r2SCAN + a Boltzmann size-effect model gives LaPd2Si2 (I4/mmm, no. 139) (averaged over orientations, single crystal with fully diffuse surfaces) (remark: not checked against measurements; its bulk resistivity comes from a calculation that missed its lab check) a ρ(295 K) of a square wire, w = h = 5 nm of 47.3 μΩ cm, a ρ(295 K) of a square wire, w = h = 10 nm of 33.6 μΩ cm, a ρ(295 K) of a square wire, w = h = 20 nm of 26.7 μΩ cm and a ρ(295 K) of a square wire, w = h = 50 nm of 22.6 μΩ cm.
rev-vdW-DF2//r2SCAN+rVV10 predicts that NF2 adsorbate on the (101) surface of α-cristobalite SiO2 with a single silanol coverage of 4.9 per nm² (coverage 0.61 per nm², reacted: split into NOHF (with OH from the surface, unbound) and F (on Si), 1 F-N bond opened) (remark: the same calculation in r2SCAN+rVV10 missed its lab check; other products may be lower) has a reactive adsorption energy relative to the gas-phase molecule (negative = exothermic) of -1.44 eV.
r2SCAN gives an O atom (bonded to 1 In and 1 Ga; 3.06 Å from the defect) at interstitial H (charge -1; as H on metal; nearest metals In at 1.8 Å, Zn at 1.8 Å, Ga at 2.8 Å, In at 2.9 Å and Zn at 3.0 Å) in amorphous In-Ga-Zn oxide (In:Ga:Zn = 4:2:3) (remark: not checked against measurements; a learned potential made the glass; usually not the lowest form at this charge; without the cell's charged background, about 0.2 eV higher per unit of positive charge; with the core hole its sign may differ) an initial-state O 1s binding energy relative to the average for oxygen in the defect-free film of -0.53 eV and a defect-induced initial-state shift in the O 1s binding energy of the same atom of -0.01 eV.
HSE06 gives B_i in zinc-blende SiC a nearest-neighbor B-C distance (charge state +2) of 1.65 Å and a nearest-neighbor B-C distance (charge state +1) of 1.69 Å.
ωB97X-D3(BJ) gives gaseous BH2(iPr) (name: isopropylborane) a zero-point energy correction of 3.097 eV.
r2SCAN+rVV10//rev-vdW-DF2 predicts that the surface reaction CH3Cl_ads → CH3_ads + Cl_ads on single-crystal Rh(111) (remark: not checked against measurements; the slab's lower magnetic state isn't used) has a ΔrE for separately adsorbed species of -1.51 eV.
HSE06 gives polar orthorhombic (Pca21) Hf0.5Zr0.5O2 with Sr on 3.12% of the cation sites and compensating vacancies on 1.56% of the O sites (stress-free, one quasi-random Zr16Hf15SrO63 cell) an orientationally averaged static dielectric constant, clamped cell of 23.0, a static dielectric constant along the long a axis at fixed strain of 20.1, a static relative permittivity εr along the b axis at constant strain of 24.2 and a polar-axis (c) static dielectric constant, strain-clamped of 24.7.
optB88-vdW//rev-vdW-DF2 gives the reaction Ti(CH3)2Cp2(g) + 2 SiH3N(CH3)2(g) → TiSi2(s) + 2 CH3NCH2(g) + 6 C2H4(g) (remark: this method missed its lab check, putting depositions too far uphill) an electronic energy of reaction of 3.87 eV, a reaction free energy at 200 °C with each gas at 1 bar of 0.11 eV, a reaction free energy at 300 °C with each gas at 1 bar of -0.67 eV and a reaction free energy at 400 °C with each gas at 1 bar of -1.43 eV.
optB88-vdW//rev-vdW-DF2 gives AlBr adsorbed on Al-terminated Al3Ta(110) (remark: the same calculation in rev-vdW-DF2 missed its lab check on binding energies; the surface itself rearranges; some starts fell apart, so it may be short-lived) a Gibbs adsorption energy within the harmonic approximation at 200 °C and 10 Pa of -0.27 eV, a Gibbs adsorption energy within the harmonic approximation at 300 °C and 10 Pa of -0.03 eV and a Gibbs adsorption energy within the harmonic approximation at 400 °C and 10 Pa of 0.21 eV.
optB88-vdW//r2SCAN+rVV10 gives the reaction HfCl4 → HfCl3* + Cl* at a full inhibitor layer of butyl(dimethylamino)dimethylsilane (bound by SiMe2(nBu)(NMe2) → SiC8H20N* + ½ H2; 2.0 per nm²) on clean tungsten (110) surface (1.48 nm² cell) (remark: not checked against measurements; from a constrained structure, not a true saddle; the inhibitors move aside, over an unknown barrier; the top may be a constrained point on the way into the layer) a transition-state energy referenced to the reactants at infinite separation of -0.74 eV and a ΔE‡ shift of the TS level by the inhibitor (inhibited − uninhibited, best site on each) of 1.70 eV.
PBEsol predicts that the 180° domain wall on (10-10) in wurtzite AlN (the zigzag inversion boundary IDB*, at -3% biaxial strain across the polar axis) (remark: not checked against measurements) has a domain wall formation energy (DWE) of 289.7 mJ/m², a Peierls barrier of the domain wall per unit area of 686.5 mJ/m² and a polarization change across the domain wall of 297.9 μC cm⁻².
r2SCAN+rVV10//rev-vdW-DF2 predicts that solid Sn(C6H11S)4 (C6H11S has SMILES [S-]C1CCCCC1) (molecular crystal, space group P42/n, 2 formula units per primitive cell) (remark: the same calculation in rev-vdW-DF2 missed its lab check on differences between like compounds) has a sublimation energy at 0 K without ZPE of 183.4 kJ/mol and a ΔH_sub(298 K) of 181.8 kJ/mol.
ωB97M-V//ωB97X-D3(BJ) predicts that the gas-phase dissociative ionization e⁻ + SbCl2(NMe2) → SbCl2⁺ + NMe2 + 2 e⁻ (remark: not checked against measurements) has a reaction threshold energy from thermochemistry at 0 K of 10.70 eV.
r2SCAN+rVV10 gives a surface O atom (bonded to H and 3 Mg, and to O of the adsorbate; donating 2 H bonds to O; 0.2 Å above the adsorbate-free surface's top heavy atom) beside adsorbed atomic O on hydroxylated MgO(111), with 13.1 bridging OH per nm² (coverage 1.09 per nm²) (remark: at best metastable, as a reacted form is lower) an O–H bond length of 0.97 Å, a length of the shortest oxygen–magnesium bond of 2.19 Å, a maximum bond distance r_max(O–Mg) of 2.31 Å, an O–O bond length to the adsorbate of 1.50 Å and a shortest H···acceptor distance for H-bonds donated to O of 2.18 Å.
scalar-relativistic MP2 predicts that an isolated pair of neutral As and Lu atoms (lowest electronic state found, head-on collision, by centre-of-mass energy) (remark: not checked against measurements) has a distance of closest approach at 1000 eV of 0.664 Å.
rev-vdW-DF2 gives H atom transfer from adsorbed CH2NH to the Si-terminated Mo5Si3(110) surface, leaving CH2N* a transition-state N–H bond length for the bond being broken of 1.39 Å, a magnitude of the TS imaginary frequency with the slab atoms held fixed of 1270 1/cm, a net QTAIM charge on the adsorbate in the transition state of -1.17 e and a ΔZPE‡ (forward) of -0.19 eV.
RPBE//r2SCAN+rVV10 gives the removal of one surface atom as Ru(g) on bare RuAl(110) following hydrogen adsorption, 4.0 × 10¹⁴ cm⁻² H added (1.00 nm² cell) (remark: not checked against measurements; an upper bound; r2SCAN+rVV10's magnetism here may be an artefact) an energy cost of removal at the easiest site found, with any ligands abstracted from the surface of 6.72 eV.
PBE0-D3(BJ)//ωB97X-D3(BJ) gives the gas-phase ion-pair formation e⁻ + Cu(OH)(dmap) → Cu(dmap)⁺ + OH⁻ + e⁻ (dmap: 1-dimethylamino-2-propoxo) (remark: not checked against measurements) a reaction threshold energy from thermochemistry at 0 K of 8.62 eV.
HSE06 (partly with r2SCAN force constants) + T-matrix and Boltzmann transport predicts that H_O in monoclinic ZrO2 (P21/c, no. 14) (threefold O site, charge +1, no free-carrier scattering, 1e20 defects/cm³, averaged over directions) (remark: the same calculation in r2SCAN missed its lab check on dopants that give free carriers; the defect's scattering is probably a little low; the host's anharmonic force constants fit less well than usual) has a LTC at 300 K with the defect modelled solely by changes in interatomic force constants of 10.5 W/m·K.
harmonic transition-state theory on optB88-vdW//rev-vdW-DF2 gives the reaction of adsorbed RuCl4 with adsorbed AlH3 to form adsorbed AlH3Cl and RuCl3 on Ru(0001) (remark: the same calculation in rev-vdW-DF2 missed its lab check on barriers; the saddle is only one stage's, and another may be higher; DFT didn't follow the whole path) a log10(kf/s⁻¹) at 200 °C, per site at unit coverages of 8.5, a log10(kf/s⁻¹) at 300 °C, per site at unit coverages of 9.2, a log10(kf/s⁻¹) at 400 °C, per site at unit coverages of 9.7 and a 300 °C reverse rate constant per site at unit coverages, log10(k/s⁻¹) of 4.3.
HSE06 on r2SCAN geometries gives an O atom (bonded to 1 In, 1 Ga and 1 Zn; to 1 In, 2 Ga and 1 Zn without the defect; 2.59 Å from the defect) at interstitial H (charge -1; as a hydroxyl; nearest metals Ga at 2.4 Å, Ga at 2.4 Å, Zn at 2.5 Å, In at 3.1 Å and In at 3.2 Å) in amorphous InGaZnO4 (cooled at 3 K/ps) (remark: such values missed their lab check; a learned potential made the glass; metals trap two of the electrons, and in HSE06 such forms are almost never as stable as charge +1; includes a lasting rearrangement of the glass) a ¹⁷O NMR quadrupolar coupling parameter C_Q of 4.95 MHz.
r2SCAN with HSE06 band edges gives Sb_Si in β-Si3N4 (remark: this method missed its lab check on levels) a ZPL (h⁺ capture at q = 0) of 3.36 eV, a Franck–Condon shift for hole capture at charge 0 of 1.17 eV, an average phonon energy for hole capture in charge state 0 of 83 meV, a lower bound on the Huang–Rhys factor S for hole capture in charge state 0 of 14.1, a classical energy barrier for hole capture by multiphonon emission at charge 0 of 1.01 eV and an emission bandwidth at 300 K for hole capture by a center of charge 0 of 0.77 eV.
ωB97M-V//ωB97X-D3(BJ) gives the gas-phase dissociation ReO2Cl⁻ → ReO2 + Cl⁻ (remark: not checked against measurements) a dissociation energy at 0 K of 3.72 eV.
r2SCAN ΔSCF on r2SCAN+rVV10 geometries predicts that an Al atom (in CH3AlCl; bonded to C and Cl, and to 3 O of the surface) of the adsorbed product of the step O-H* + AlMe2Cl → O-AlMeCl* + CH4 on hydroxylated α-Al2O3(0001) termination with 15.3 μ-OH/nm² (coverage 0.73 per nm²) (remark: not checked against measurements; the product may have lower forms) has a ΔBE(Al 2p3/2) vs. Al bonded to 2 C and Cl in AlMe2Cl(g) of -2.66 eV, an initial-state part of the Al 2p3/2 shift (relative to Al bonded to 2 C and Cl in gaseous AlMe2Cl) of -1.61 eV and a final-state (screening) part of the Al 2p3/2 shift (relative to Al bonded to 2 C and Cl in gaseous AlMe2Cl) of -1.05 eV.